Computed values

Formula & System & Functional & Remark & Result \\
\hline
SnH₂(PH₃)⁻(g, loosely bound complex) → SnH₂⁻(g) + PH₃(g) & - & ωB97M-V//ωB97X-D3(BJ) & not checked against measurements & 0 K dissociation energy 0.11 eV \\
anatase-structured TiO₂ & (001) film strained 50% of the way to the lattice of CaRuO3, space group I41/amd, the ideal anatase cell's axes a ≤ b, single domain at 0 K and fixed strain & r2SCAN+rVV10 with PBEsol's Born charges and ε∞ & this method missed its lab check & mean static relative permittivity 53.3; static relative permittivity along the film normal 27.5; static relative permittivity along the a axis 66.1; static ε_r along b 66.1; zero-frequency relative permittivity for E ∥ c 27.5 \\